Computed values

Task: estimate the PET-MAD-S 1.6 (machine-learned potential) result for RbSr2AsI2 in P-6m2.
Answer: elastic constant C44 13.58 GPa, Poisson's ratio (Hill average) 0.309, longitudinal speed of sound in a polycrystal 2.925 km/s, transverse speed of sound in a polycrystal 1.536 km/s and elastic Debye temperature 150.3 K

Q: What does PET-MAD-S 1.6 (machine-learned potential) give for rhombohedral HgZnSSe in R3m, #160?
A: The elastic constant C44 is 18.56 GPa, the Poisson's ratio (Hill average) is 0.342, the longitudinal speed of sound in a polycrystal is 3.622 km/s, the transverse speed of sound in a polycrystal is 1.776 km/s and the elastic Debye temperature is 204.9 K.

Task: estimate the SevenNet-l3i5 (machine-learned potential) result for tetragonal Mn-Co-Fe-Ni compound MnCoFe3Ni3 in P-4m2, #115 (remark: not the ground state).
Answer: elastic constant C44 115.0 GPa and Poisson's ratio (Hill average) 0.235

Task: estimate the PET-OMat-S (machine-learned potential) result for MgNi2O3 in P-3m1.
Answer: elastic constant C44 103.1 GPa, Poisson's ratio (Hill average) 0.256, longitudinal speed of sound in a polycrystal 7.448 km/s, transverse speed of sound in a polycrystal 4.265 km/s and elastic Debye temperature 666.8 K